compound & space group & theory & DD-r²SCANH Eg(min. direct) − Eg(fundamental) [eV] \\
\hline
GeSeS & P21/c & DD-r2SCANH with spin-orbit coupling & 0.16 \\
KF & P63/mmc & DD-r2SCANH & 0.00 \\
HfGe₂MoTe₃O₂F₁₆ & P1 & DD-r2SCANH with spin-orbit coupling & 0.00 \\
Ca₂BN₂H & Pnma & DD-r2SCANH & 0.24 \\
CdAl2SiP4 & I-4 & DD-r2SCANH with spin-orbit coupling & 0.00 \\
tetragonal zircon BVO & - & DD-r2SCANH with spin-orbit coupling & 0.00 \\
LuCuSe2 & P63mc & DD-r2SCANH with spin-orbit coupling & 0.47 \\
KLiBa₂Ge₄Te & P4̄2m & DD-r2SCANH with spin-orbit coupling & 0.18 \\
pyroxene-type BiGaO₃ & - & DD-r2SCANH with spin-orbit coupling & 0.05 \\
CaCdIn4Se4S4 & F-43m & DD-r2SCANH with spin-orbit coupling & 0.00 \\
Cu₂HgSiSeS₃ & Cm & DD-r2SCANH with spin-orbit coupling & 0.00 \\
Ca₃BN₃ & P4/mmm & DD-r2SCANH & 0.01 \\
Ba₂ZrTiS₆ & P2₁/c & DD-r2SCANH with spin-orbit coupling & 0.00 \\
LiZnSnSbO₆ & Pnn2 & DD-r2SCANH with spin-orbit coupling & 0.00 \\
lithium orthotantalate & I4̄3m & DD-r2SCANH with spin-orbit coupling & 0.00 \\
CaAl₂As₂ & P6₃/mmc & DD-r2SCANH with spin-orbit coupling & 1.09 \\
Ca4ZnO5 & R-3m & DD-r2SCANH with spin-orbit coupling & 0.06 \\
π-lutetium borate & - & DD-r2SCANH with spin-orbit coupling & 0.08 \\
Cd2AlTaO6 & R3 & DD-r2SCANH with spin-orbit coupling & 0.18 \\
Zr8ON10 & R-3m & DD-r2SCANH with spin-orbit coupling & 0.02 \\
OsIrSiP₇ & P2₁ & DD-r2SCANH with spin-orbit coupling & 0.04 \\
LiBTeO5 & P21/c & DD-r2SCANH with spin-orbit coupling & 0.00 \\
Ag₂CdSiSeS₃ & Cm & DD-r2SCANH with spin-orbit coupling & 0.15 \\
CsK₇Si₈ & Pa3̄ & DD-r2SCANH with spin-orbit coupling & 0.02 \\